Computed values

1. monoclinic La8Mg2In (C2/m): r2SCAN meta-GGA imaginary part of the interband dielectric function at 3 eV 8.6, imaginary part of the interband dielectric function at 5 eV 3.5
2. orthorhombic Tm2NiSn6 (Cmmm): r2SCAN meta-GGA DOS at the Fermi level 0.31 per eV per atom
3. La(SO4)Cl (P21/c): r2SCAN meta-GGA mean Bader atomic volume of lanthanum 18.2 Å3, mean Bader atomic volume of sulfur 3.4 Å3, mean Bader atomic volume of chlorine 28.3 Å3, mean Bader atomic volume of oxygen 14.8 Å3
4. cubic BaSn2 (Fd-3m): r2SCAN meta-GGA real part of the dielectric function at 633 nm -10, imaginary part of the dielectric function at 633 nm 11